DFT results

formula	symmetry	system	theory	remark	result
amorphous SiO₂ surface with 4.1 OH groups per nm²	-	band of the bend of OH bonded to Si (the lower in wavenumber of 2 such; 2 modes per cell) at the reacting site after the step O-H* + SiMe3(NEt2) → O-SiMe2(NEt2)* + CH4, slab model with a cell area of 1.5 nm²	r2SCAN+rVV10	not checked against measurements; one small patch, and a learned potential made the glass; the product may have lower forms	out-of-plane IR intensity per cell 6.9 km/mol
Zn-Ti co-doped h-BN-like GaN (8.33% Zn, 8.33% Ti of cation sites), constrained to be planar	-	film constrained in plane to the (0001) net of the wurtzite phase, equibiaxial strain 0%, alloy modeled by one Ga₄₀Zn₄Ti₄N₄₈ SQS	r²SCAN	not checked against measurements	unit-cell parameter a 3.203 Å; unit-cell dimension along the c axis 5.002 Å
V_In defect in the interface region of a-HfO₂ on a-In₂O₃	-	in the amorphous In₂O₃, 3.0 Å away from interface 1	HISS	one site in one model; includes a wider rearrangement of the stack; the same calculation in HSE06 missed its lab check	trap energy E_T − E_V for the +3/+1 transition, with respect to the a-In₂O₃ valence band 1.28 eV; trap energy E_T − E_V for the +1/-1 transition, with respect to the a-In₂O₃ valence band 1.93 eV
Zn at the W Σ3 (112) symmetric tilt GB with [11̄0] tilt axis (bcc)	-	W substitutional site, 1.4 Å off the boundary plane, 1 solute/0.74 nm²	r²SCAN	this method missed its lab check	dopant or impurity segregation energy, bulk W substitutional site as zero (negative if trapped) -0.34 eV
In-Zn-O in the amorphous phase (In:Zn at. ratio 2:1)	-	O atom (bonded to 3 In at 2.07 to 2.18 Å), no defects, quench #6	r2SCAN with semicore states	such values missed their lab check; a learned potential made the glass	C_Q (e²qQ/h) of ¹⁷O 1.67 MHz
the gas-phase reaction BMe2(SiH3) → BMe(SiH3) + Me	-	-	a collision-limit estimate on PBE0-D3(BJ)	not checked against measurements	upper-limit estimate of log10(k_∞ / s⁻¹) at T = 200 °C -26.4; upper-limit estimate of log10(k_∞ / s⁻¹) at T = 300 °C -18.5; upper-limit estimate of log10(k_∞ / s⁻¹) at T = 400 °C -13.0
In-Ga-O in the amorphous phase (In:Ga at. ratio 1:1)	-	O atom (bonded to 2 In and 1 Ga at 1.80 to 2.17 Å), no defects, quench #5	r2SCAN with semicore states	such values missed their lab check; a learned potential made the glass	C_Q (e²qQ/h) of ¹⁷O 4.29 MHz
Ru₂Al₃	I4/mmm	free-standing wire, 0.75 nm across and running along [100],, 10 atoms/cell, cell formula Al₆Ru₄	r²SCAN	not checked against measurements; magnetic here, unlike the bulk, perhaps spuriously	formation energy per atom relative to the parent bulk crystal at 0 K 1.055 eV/atom; surface excess energy based on nominal area at 0 K 2.34 J/m^2
aminated monoclinic HfO2(001), with 3.8 bridging NH2 and 3.8 bridging OH per nm²	-	F atom (in F5Mo; bonded to Mo; F-Mo 1.87 Å) of reacted MoF6 (split into F5Mo (on O) and F (on Hf)), coverage 0.95 per nm²	r2SCAN ΔSCF on r2SCAN+rVV10 geometries	not checked against measurements; the surface is metastable, as it has a lower form; other products may be lower; less sure, as electrons probably drifted into a level that the hole pulls down	F 1s BE shift (reference: F attached to Mo in MoF₆ vapor) -4.52 eV; final-state relaxation contribution to the F 1s chemical shift from fluorine bonded to molybdenum in the free MoF₆ molecule -1.29 eV
reaction Ni(acac)2(g) + 2 SiH4(g) → NiSi2(s) + 2 CH2CCHCCH(g) + 3 H2(g) + 4 H2O(g)	-	acac: acetylacetonate	rev-vdW-DF2	this method missed its lab check, putting depositions too far uphill	ZPE-uncorrected reaction energy (electronic energies only) 6.14 eV; ΔG_rxn (200 °C, each gas at 1 bar) 1.33 eV; ΔG_rxn (300 °C, each gas at 1 bar) 0.40 eV; ΔG_rxn (400 °C, each gas at 1 bar) -0.53 eV
aqueous reaction Si(NHSiH₃)₂(OH)-NHSiH₃ + F⁻ + NH₄⁺ (Si–N cleavage, silicon nitride cluster model)	-	1 M pre-complexed etchant, +3 explicit H2O, associative route	ωB97M-V/C-PCM//B3LYP-D4	this method missed its lab check; ωB97M-V's Si-N barriers are far below those from measured etch rates	Δ‡G at 25 °C (greatest increase from the reactants or any preceding local minimum) 49.7 kJ/mol; log10 of the reaction rate per bond in 1/s from the Eyring equation at 25 °C with the preassociated etchant complex at 1 M 4.1
adsorbate-free Al (111) facet	-	surface Al atom (bonded to 3 Al, and to 5 C and Pt of the adsorbate; 2.3 Å above the adsorbate-free surface's top heavy atom) beside reacted Pt(MeCp)Me3 (split into C3H9Pt (on Al) and C6H7 (on Al)), at a coverage of 0.91/nm²	r2SCAN ΔSCF on r2SCAN+rVV10 geometries	its lab check passed, but had no case like this; other products may be lower	BE(Al 2p3/2) relative to the Fermi edge with single-line experimental calibration 73.56 eV; Al 2p3/2 chemical shift referenced to the substrate's own Al 2p3/2 line 0.91 eV; initial-state part of BE(Al 2p3/2) − BE(substrate Al 2p3/2) 0.76 eV; final-state term of ΔE_B(Al 2p3/2) relative to the substrate peak 0.15 eV